At the DFT-PBEsol level, BaPH (R3m) shows a cell volume per atom of 23.6 Å³ per atom.
At the r2SCAN+SOC level, Ga4BP4Sb (R3m) (P = 3 GPa) shows a N(E) within ~0.2 eV of EF of 0.098 states/eV per atom.
According to DFT-r2SCAN, Y6Co4NiPd (I4/mmm) has a net magnetic moment μ of 0.19 Bohr magnetons per atom.
At the DFT-PBEsol level, CsC2O2 (C2/m) shows a static dielectric constant κ of 6.6.